With r2SCAN+rVV10, we obtain for the etch step (*Si)SiH3 → *SiH + SiH2(g) (SiH2 leaving) on Si(111), with one H on each top Si atom (1.15 nm² cell) (remark: this method missed its lab check on desorption; a structure isn't fully relaxed) a net reaction energy after product desorption of 2.99 eV.

With r2SCAN+rVV10, we obtain for the reaction Ru(EtCp)* + H2 → RuH* + EtCpH on methylated amorphous SiO2 (a model of SiOCH), with 2.8 Si-CH3 and 1.4 OH per nm², carrying the product of O-H* + Ru(EtCp)(dmpd) → O-Ru(EtCp)* + Hdmpd (1.45 nm² cell) (remark: not checked against measurements; a structure isn't fully relaxed; one patch of a glass that a learned potential made; the precursor's own reaction is doubtful; the slab may have a lower form) an overall reaction energy, separated reactants to separated products of 3.70 eV.

Calculations on the reaction CH2C(O)CC(C)O* → CHC(O)CC(C)O* + H* on Mo(321) with rev-vdW-DF2 (remark: not checked against measurements) yield a reaction energy for separately adsorbed reactants and products of -0.58 eV.

Calculations on the reaction RuO4 → RuO3* + O* at a full inhibitor layer of pyrrole (bound by pyrrole → C4H4N* + ½ H2; 3.9 per nm²), less one molecule per cell, on bare TiN(100) (1.78 nm² cell) with r2SCAN+rVV10 (remark: not checked against measurements; other bonds change too; the inhibitors move aside, over an unknown barrier) yield a reaction energy before product desorption, relative to the separated reactants of -7.90 eV.

Calculations on the reaction RuCp2 → C10H9Ru* + H* (by C-H scission; RuCp2 = bis(cyclopentadienyl)ruthenium) at a full inhibitor layer of 3-hexyne (bound by hexyne → C6H9* + ½ H2; 3.2 per nm²) on bare (0001) face of ruthenium (1.57 nm² cell) with optB88-vdW//r2SCAN+rVV10 (remark: not checked against measurements; the inhibitors move aside, over an unknown barrier) yield a reaction energy before product desorption, relative to the separated reactants of 1.60 eV.

Calculations on CH2CH* → C2H2* + H* on the Mo/N-terminated β-Mo2N(001) surface with RPBE//rev-vdW-DF2 (remark: not checked against measurements) yield a reaction energy for separately adsorbed reactants and products of 0.02 eV.

With rev-vdW-DF2//r2SCAN+rVV10, we obtain for the reaction SiH2* → SiH* + H* (decomposition of an adsorbed fragment; the group's H moves to a surface Si atom that is two bonds from its site) bridging the two atoms of one dimer (Si and Si) on otherwise clean Si(001)-2×1 with one P atom in the nearest top site of the same kind that isn't bonded to the site (2.36 nm² cell) (remark: not checked against measurements) a reaction energy (ΔE_rxn) of -0.16 eV.

With optB88-vdW//rev-vdW-DF2, we obtain for the reaction acac* + CH3CH2OH* → Hacac* + CH3CH2O* on Ni(111) (Hacac: acetylacetone (enol), acac: acetylacetonate) (remark: not checked against measurements) a reaction energy for separately adsorbed reactants and products of -0.16 eV.